Calculated properties

Compound & Symmetry & System & Functional & Remark & Result & experimental value \\
\hline
Ge2SeTe & Pmc21 & 2D form, 1-layer slab & r2SCAN+rVV10 & doubtful & conduction band minimum below the vacuum level 3.34 eV & - \\
Cu5Rh & R32 & - & HSE12 & - & theoretical bandgap 0.00 eV & - \\
Al8TiHf3 & R3m & Nb substituting for Ti (Nb_{Ti}), sublattice concentration 1/4 & r2SCAN & - & cell parameter a 5.224 Å; cell length c 25.59 Å; doped-site bond distance d_avg, averaged over the 16 nearest neighbours 3.089 Å; per-atom volume change ΔV/V_0 -0.052 % & - \\
TiHfS4 & P21 & (100) surface, 11.6 Å thin film & PBEsol & - & ionisation energy 6.01 eV & - \\
K2AsOF5 & I4mm & - & HSE06 & - & V/N 16.1 Å^3/atom & - \\
Co4MoNb & P-6m2 & Ir substituting for Co (Ir_{Co}) (site 2 of 3), sublattice concentration 1/24 & BEEF-vdW & - & DOS spin polarization near E_F -15.78 %; total magnetic moment per cell 26.71 μB; maximum local spin moment 1.354 μB & - \\
Ba8La & I4/mmm & neutral Ba vacancy (next to 10 Ba and 2 La), 27-atom cell & HISS & - & DOS within ~0.4 eV of E_F 1.443 states/eV per atom & - \\
PtSSe & R-3m & 2D form, 4-layer-thick film & r2SCAN+D3(BJ) & - & conduction band minimum below the vacuum level 5.27 eV & - \\
Ti3AgCu4 & Pmm2 & neutral Ti vacancy (next to 8 Cu and 4 Ti), 32-atom cell, from the pure elements & PET-MAD-S 1.6 (machine-learned potential) & - & energy of formation 1.68 eV & - \\
ReNaF6 & Fm-3m & Mo substituting for Re (Mo_{Re}), sublattice concentration 1/4 & PBEsol & - & DOS within ~0.4 eV of E_F 0.525 states/eV per atom; DOS spin polarization near E_F 96.23 %; total magnetic moment per cell 7 μB; maximum local spin moment 1.098 μB & - \\
Mo3Se4Te2 & Cm & - & HSE06 & - & theoretical bandgap 1.28 eV & - \\
RhMoTi3 & Cmcm & (001) surface, 6.6 Å thin film & r2SCAN & - & DOS within ~0.2 eV of E_F 0.838 states/eV per atom & - \\
Zn4MoZr & F-43m & neutral Zr on the Zn site (Zr_{Zn}), 24-atom supercell & LDA & doubtful: the average over energy may be far from the value at the Fermi level itself, and can even change the other way & DOS within ~0.4 eV of E_F 0.586 states/eV per atom & - \\
AuCu4 & I4/mmm & (110) surface, 7.7 Å film & EAM (force field) & - & E_surf 1.40 J/m² & Cu0.8Au0.2 (alloy): mean surface energy = 1.16 J/m² (1123 K) \\
LaPd2GaGe & P4/nmm & (100) surface, 6.5 Å film & PBEsol & - & DOS within ~0.2 eV of E_F 0.715 states/eV per atom & - \\
FeNi5W2 & I4/mmm & - & r2SCAN & doubtful: the cell and its end members may not have kept one structure & mixing energy relative to Fe3W and Ni3W in the Pm-3m structure -23.95 meV per atom & - \\
ZrSnBr6 & R-3 & Se substituting for Br (Se_{Br}), sublattice concentration 1/24 & r2SCAN+D3(BJ) & - & total magnetic moment per cell 1 μB; maximum local spin moment 0.277 μB & - \\
Al2NiSr & R-3m & - & LDA & doubtful: it includes the strain energy of another functional's geometry & formation energy from the elements -0.35 eV/atom & - \\
CsSrBiBr6 & P312 & (11-20) surface, 15.3 Å film & r2SCAN & - & E_surf 0.16 J/m² & - \\
MoTlOI4 & C2 & sheet, 1 layer & TASK & not the ground state & conduction band minimum below the vacuum level 5.09 eV & - \\
InScTe3 & Cc & Lu substituting for Sc (Lu_{Sc}), sublattice concentration 1/6 & PET-OMat-S (machine-learned potential) & doubtful: it includes the strain energy of another functional's geometry & ΔE_sub -0.29 eV & - \\
Hf2TiSiO8 & I-4m2 & In substituting for Si, 1 in 4 & MGGAC & - & total magnetic moment per cell 1.003 μB; maximum local spin moment 0.098 μB & - \\
HfLa2CaO6 & P21/c & (010) surface, 6.0 Å thin film & SevenNet-l3i5 (machine-learned potential) & - & E_surf 0.89 J/m² & - \\
antiperovskite TlCa3N & - & neutral Ca vacancy defect (Vac_{Ca}), 40-atom supercell & r2SCAN & - & average outward displacement of the defect's nearest neighbors 0.174 Å; greatest distance moved by any host atom 0.174 Å & - \\